When a neutral Br vacancy in GeBrI (space group P3m1, #156) (27-atom cell) is calculated with rev-vdW-DF2, the average outward displacement of the defect's nearest neighbors is -0.169 Å and the maximum host-atom displacement is 0.218 Å.
We ran DFT-PBEsol on a neutral Sr vacancy in SrF2 (strontium difluoride) (space group I4/mmm, #139) (under -2.25% of biaxial strain in the (001) plane, 24-atom cell) and found that its average outward displacement of the defect's nearest neighbors is 0.129 Å and its maximum host-atom displacement is 0.130 Å.
We ran PBE+D3(BJ) on a neutral I vacancy (site 4 of 6) in ordered PbCl0.5I1.5 (space group P3m1, #156) (36-atom cell) and found that its average outward displacement of the defect's nearest neighbors is -0.275 Å and its maximum host-atom displacement is 0.289 Å.
We ran DFT-PBE on a neutral Ga vacancy (site 1 of 3) in ordered Ga0.75Al0.25As (space group P3m1, #156) (32-atom cell) and found that its average outward displacement of the defect's nearest neighbors is -0.188 Å and its maximum host-atom displacement is 0.247 Å.
We ran DFT-PBEsol on a neutral N vacancy (site 8 of 8) in GeSi2N4 (space group Pm, #6) (28-atom cell) and found that its average outward displacement of the defect's nearest neighbors is -0.098 Å and its maximum host-atom displacement is 0.298 Å.
We ran DFT-PBE on a neutral N vacancy (next to 4 In and 2 Sc) in ordered Sc0.5In0.5N (space group P4/mmm, #123) (32-atom cell) and found that its average outward displacement of the defect's nearest neighbors is 0.025 Å and its maximum host-atom displacement is 0.152 Å.
We ran PBE+D3(BJ) on a neutral Se vacancy (next to 3 In) in ordered In0.5Ga0.5Se (space group R3m, #160) (under -1.6% of biaxial strain in the (0001) plane (on the ordered crystal's own axes), 28-atom cell) and found that its average outward displacement of the defect's nearest neighbors is -0.316 Å and its maximum host-atom displacement is 0.373 Å.
We ran DFT-PBE on a neutral Al-on-As antisite in Al2AsSb (space group R3m) (28-atom cell) and found that its average outward displacement of the defect's nearest neighbors is 0.050 Å and its maximum host-atom displacement is 0.109 Å.
We ran r2SCAN+rVV10 on a neutral W vacancy (next to 6 Te) in WSTe (space group P-6m2) (36-atom cell) and found that its average outward displacement of the defect's nearest neighbors is -0.093 Å and its maximum host-atom displacement is 0.116 Å.
When a neutral N vacancy (next to 3 Ti and 3 W) in TiTaWN3 (space group P3m1, #156) (24-atom cell) is calculated with DFT (r2SCAN), the average outward displacement of the defect's nearest neighbors is 0.018 Å and the maximum host-atom displacement is 0.045 Å.
When a neutral Al-on-Cu antisite in PtCuAl4 (space group I422, #97) (24-atom cell) is calculated with DFT (r2SCAN), the average outward displacement of the defect's nearest neighbors is 0.069 Å and the maximum host-atom displacement is 0.112 Å.
We ran DFT-PBE on a neutral Si vacancy in ordered V3Ge0.5Si0.5 (space group Pm-3, #200) (32-atom cell) and found that its average outward displacement of the defect's nearest neighbors is 0.049 Å and its maximum host-atom displacement is 0.066 Å.
We ran DFT-PBEsol on a neutral N vacancy (next to 6 Zr) in ordered Hf0.5Zr0.5N (space group P-3m1, #164) (36-atom cell) and found that its average outward displacement of the defect's nearest neighbors is 0.063 Å and its maximum host-atom displacement is 0.069 Å.
When a neutral C-on-Si antisite in ordered Sn0.25Si0.75C (space group P-43m, #215) (32-atom cell) is calculated with DFT-PBE, the average outward displacement of the defect's nearest neighbors is -0.225 Å and the maximum host-atom displacement is 0.226 Å.
When a neutral C vacancy in Nb2VCN2 (space group I4/mmm, #139) (30-atom cell) is calculated with DFT (r2SCAN), the average outward displacement of the defect's nearest neighbors is -0.105 Å and the maximum host-atom displacement is 0.118 Å.
We ran DFT-PBEsol on a neutral Cd-on-Te antisite (site 1 of 6) in PbCdTe2 (space group P1, #1) (24-atom cell) and found that its average outward displacement of the defect's nearest neighbors is -0.006 Å and its maximum host-atom displacement is 0.245 Å.
When a neutral Fe vacancy in CaFe2PAs (space group I4mm) (25-atom cell) is calculated with DFT-PBE, the average outward displacement of the defect's nearest neighbors is -0.125 Å and the maximum host-atom displacement is 0.200 Å.
When a neutral Ge vacancy in SiGe (space group C2/c) (32-atom cell) is calculated with DFT-PBEsol, the average outward displacement of the defect's nearest neighbors is -0.283 Å and the maximum host-atom displacement is 0.399 Å.
When a neutral N vacancy (site 2 of 2) in TaNbN (space group Cm, #8) (27-atom cell) is calculated with DFT-PBE, the average outward displacement of the defect's nearest neighbors is 0.010 Å and the maximum host-atom displacement is 0.032 Å.
We ran DFT-PBE on a neutral Hg vacancy in LiHgP (space group R3m, #160) (under +3% of biaxial strain in the (111) plane, 24-atom cell) and found that its average outward displacement of the defect's nearest neighbors is 0.033 Å and its maximum host-atom displacement is 0.311 Å.
We ran DFT-PBE on a neutral P-on-As antisite in ordered In0.5Ga0.5P0.5As0.5 (space group C222, #21) (under -2.4% of biaxial strain in the (110) plane (on the ordered crystal's own axes), 32-atom cell) and found that its average outward displacement of the defect's nearest neighbors is -0.063 Å and its maximum host-atom displacement is 0.063 Å.
When a neutral Al vacancy in ordered Ga0.5Al0.5N (space group P3m1, #156) (36-atom cell) is calculated with DFT-PBEsol, the average outward displacement of the defect's nearest neighbors is 0.226 Å and the maximum host-atom displacement is 0.231 Å.
When a neutral Se-on-Te antisite (site 2 of 2) in Pt3SSe3Te2 (space group P3m1, #156) (36-atom cell) is calculated with PBE+D3(BJ), the average outward displacement of the defect's nearest neighbors is -0.041 Å and the maximum host-atom displacement is 0.094 Å.
When a neutral Pt vacancy in FePt2Hg (space group P4/mmm, #123) (32-atom cell) is calculated with DFT-PBE, the average outward displacement of the defect's nearest neighbors is -0.032 Å and the maximum host-atom displacement is 0.134 Å.